Calculated properties

Within GGA-PBEsol, monoclinic SnPdNi5Sr2 [Cm] is found to have a heat of formation of -0.1 eV/atom.

Within r²SCAN, a neutral Au vacancy (next to 2 Ag and 6 In) in orthorhombic In2AgAu2 [Pmmn] (30-site supercell) is found to have an average outward breathing displacement of the defect's nearest neighbours of -0.163 Å and a largest displacement of a host atom of 0.215 Å.

Within HSE, AcOH [F-43m] is found to have a V/N of 17 A^3/atom.

a rhombohedral Al2Cr2V3(10-11) slab [R-3m] (slab thickness = 14.3 Å) was studied in r²SCAN (remark: doubtful), where its magnetization M equals 0.3 Bohr magnetons per atom.

Within HSE, the (0001) surface of Zn4Al3 [P63/m] (9.2 Å film) (remark: doubtful: it includes the strain energy of another functional's geometry) is found to have a surface formation energy of 0.5 J/m2.

Within HSEsol, triclinic ordered Cd0.625Hg0.375Se0.75Te0.25 [P1] is found to have a computed width of the largest electronic gap close to EF of 0.563 eV and a computed ε(lowest unoccupied) − ε(highest occupied) of 0.563 eV.

The (100) surface of Zn6S5Te [C2] (11.6 Å film) was studied in PET-OMAD-S (machine-learned potential), where its surface formation energy equals 0.5 J/m2.

Within HSE, a wurtzite MgS(11-20) slab [P6_3mc] (slab thickness = 14.1 Å) is found to have a surface formation energy of 0.6 J/m2.